First-principles data

Cd3Hg2Zn3S8 in P3m1 was studied in HSE, where its cell length a equals 4.039 Å, its unit-cell parameter c equals 26.65 Å, its mass per unit volume equals 5.254 g cm⁻³ and its mean NN distance equals 2.447 Å.
Within r²SCAN, In4SnSe8 in R3m (+1.5% uniaxial strain along [1-100]) is found to have a cell length a of 8.037 Å, a unit-cell parameter c of 19.43 Å, a mass per unit volume of 5.611 g cm⁻³, a mean NN distance of 2.650 Å, a shortest Sn nearest-neighbour distance of 2.650 Å and a maximum first-shell bond length around tin of 2.874 Å.
LaSmRh4Si4 in Cmmm (+0.5% biaxial strain in the (010) plane) was studied in GGA-PBEsol, where its cell length a equals 5.788 Å, its unit cell dimension b equals 10.11 Å, its unit-cell parameter c equals 5.787 Å, its mass per unit volume equals 7.973 g cm⁻³, its mean NN distance equals 2.549 Å and its shortest Rh nearest-neighbour distance equals 2.394 Å.
Within HSE06+D3, monoclinic benzene (C6H6) in P21/c (at a pressure of 2 GPa) is found to have a cell length a of 5.346 Å, a unit cell dimension b of 5.307 Å, a unit-cell parameter c of 7.432 Å, a mass per unit volume of 1.308 g cm⁻³, a mean NN distance of 1.081 Å and a shortest C nearest-neighbour distance of 1.081 Å.